DFT results

Task: estimate the GGA-PBEsol result for a (10-10) thin film of Fe6Co5Ni (roughly 10 Å in thickness, a {211} face of the cubic parent, outermost iron substituted with platinum).
Answer: density of states within about 0.2 eV of the Fermi level 0.887 states/eV per atom, spin polarisation near the Fermi level -63.49 % and largest spin moment on one atom 2.848 μB

Task: estimate the LC-ωPBE result for Br at the O position (Br(O)) (4-fold site) in A-type lanthanum oxide (1/27 substitution).
Answer: computed widest gap near the Fermi level 5.589 eV and largest spin moment on one atom 0.049 μB
In experiments on undoped La2O3 (P-3m1), the band gap is 6.0 eV.

Task: estimate the HSE result for Au at the Pd position (Au(Pd)) in SrPdF5 (C2/c) (25% Au substitution) (remark: doubtful).
Answer: computed widest gap near the Fermi level 1.071 eV

Task: estimate the GGA-PBEsol result for Cd at the Ag position (Cd(Ag)) in AgCl (silver chloride) (P42/mnm) (1/16 substitution).
Answer: substitution energy 0.0 eV

Q: What does GGA-PBEsol give for Ca2Pt2Ge (Fdd2)?
A: The density of states within about 0.4 eV of the Fermi level is 0.396 states/eV per atom.

Task: estimate the DD-r2SCANH result for Au substituting for Mg in Rb3MgH5 (I4/mcm) (1 in 4) (remark: doubtful).
Answer: computed widest gap near the Fermi level 2.554 eV

Q: What does evGW0@PBEsol give for Rb2PdH2 (I4/mmm)?
A: The computed smallest direct gap is 2.259 eV.

Q: What does DD-r2SCANH give for Au substituting for Mg in MgAl2GeO6 (C2/c) (1 in 4)?
A: The computed gap between filled and empty levels is 4.099 eV, the net spin moment of the cell is 1 μB and the largest spin moment on one atom is 0.578 μB.

Task: estimate the HSE result for a (10-10) slab of Pt2AuCu (R-3m) (thickness t = 8.0 Å).
Answer: density of states within about 0.2 eV of the Fermi level 0.428 states/eV per atom

Q: What does DFT-LDA give for a neutral vacant Cd site (Va(Cd)) (site 4 of 5) in Cd5HgSeTe5 (P3m1) (pure-element reservoirs, 36-atom supercell) (remark: doubtful: it includes the strain energy of another functional's geometry)?
A: The formation energy is 2.7 eV.

Q: What does PBEsol+DMFT give for Sb at the Te position (Sb(Te)) (4-fold site) in Cr4VTe8 (P-3m1) (1/16 substitution)?
A: The largest lasting moment of a d shell in the paramagnet is 3.303 μB and the largest instantaneous moment of a d shell is 3.536 μB.

Task: estimate the r2SCAN+rVV10 result for a neutral Fe-on-Si antisite defect (Fe(Si)) (9-fold site) in Zr2FeSi2 (C2/m) (pure-element reservoirs, 30-atom supercell).
Answer: formation energy 2.5 eV

Task: estimate the optPBE-vdW result for the (100) surface of CaZn2AlSi (Imm2) (12.0 Å film).
Answer: density of states within about 0.2 eV of the Fermi level 0.366 states/eV per atom

Task: estimate the HSE06+D3 result for a two-dimensional crystal of ZrSSe (Pmn21) (layer count 2).
Answer: ionization potential 6.5 eV

Task: estimate the r²SCAN result for the (11-20) surface of La2Pt2SbP (P3m1) (8.8 Å film).
Answer: mean distance to the nearest neighbour 2.675 Å, distance between the film's outermost nuclei 7.780 Å and shortest distance between two atoms 2.398 Å

Task: estimate the HSE result for the (100) surface of Sc3GeN (P4/mbm) (6.1 Å film).
Answer: density of states within about 0.2 eV of the Fermi level 0.573 states/eV per atom

Task: estimate the AM05 result for Ba2ZnNAs (P21/m) (remark: doubtful: it includes the strain energy of another functional's geometry).
Answer: formation energy -0.7 eV/atom

Q: What does HSEsol give for a (11-20) slab of ordered Sr0.5Ca0.5Si2 (P-3m1) (thickness t = 3.9 Å)?
A: The computed band gap is 0.3 eV.

Q: What does HSE give for Mg4Zn4TeSSe6 (Cm) (remark: doubtful: it includes the strain energy of another functional's geometry)?
A: The energy of mixing from Mg2Zn2SSe3 and Mg2Zn2TeSe3 in the R3m structure is -0.411 meV/atom.

Task: estimate the r2SCAN+rVV10 result for Pb at the Cr position (Pb(Cr)) in CrGaSe3 (Cc) (1/6 substitution).
Answer: net spin moment of the cell 14 μB and largest spin moment on one atom 3.065 μB

Q: What does GGA-PBEsol give for Ca2RuAlO6 (Fm-3m) (remark: not the ground state; doubtful)?
A: The formation energy is -2.4 eV/atom.

Task: estimate the TM result for a (101) slab of SrGaAlS4 (P4/nbm) (thickness t = 9.2 Å).
Answer: electron affinity 3.3 eV

Q: What does HSE give for Bi2WO6 (bismuth tungstate) (P42/mnm)?
A: The computed widest gap near the Fermi level is 2.380 eV and the computed gap between filled and empty levels is 2.380 eV.

Task: estimate the r2SCAN+SOC result for a (11-20) slab of Ti3TaIn2C2 (P3m1) (thickness t = 6.2 Å).
Answer: density of states within about 0.2 eV of the Fermi level 0.613 states/eV per atom

Task: estimate the GGA-PBEsol result for CrPt5 (P4/mmm).
Answer: lattice constant a 2.708 Å, lattice constant c 11.78 Å, density 19.76 g/cm³, mean distance to the nearest neighbour 2.655 Å and shortest distance between two atoms 2.603 Å

Task: estimate the PET-OMat-S (machine-learned potential) result for Pd8AuSn6 (R-3).
Answer: lowest optical phonon at the zone centre (negative if imaginary) 27.94 cm⁻¹

Task: estimate the MACE-MPA-0 (machine-learned potential) result for I at the Se position (I(Se)) in TaMo3S6Se2 (P-6m2) (1/8 substitution) (remark: doubtful: it includes the strain energy of another functional's geometry).
Answer: substitution energy 0.9 eV

Q: What does HSE give for Ga substituting for Zn in Cs3ZnH5 (I4/mcm) (1 in 4)?
A: The computed widest gap near the Fermi level is 3.390 eV and the computed gap between filled and empty levels is 0.000 eV.

Q: What does HSE give for a neutral vacant W site (Va(W)) (site 2 of 2) in WTi2SiC4 (Pm) (periodic cell with 32 atoms)?
A: The density of states within about 0.4 eV of the Fermi level is 0.217 states/eV per atom.

Task: estimate the vdW-DF-C09 result for Si at the Al position (Si(Al)) (next to 8 Al and 4 Zr) in ZrTi2Al5 (I4/mmm) (1/25 substitution) (remark: doubtful: it includes the strain energy of another functional's geometry).
Answer: substitution energy 0.0 eV

Q: What does HSE03 give for Mg4SnSe2STe2 (Pm)?
A: The computed band gap is 0.8 eV.

Task: estimate the MACE-MPA-0 (machine-learned potential) result for Y3Pt2AuZn3 (P-62m).
Answer: lowest optical phonon at the zone centre (negative if imaginary) 68.64 cm⁻¹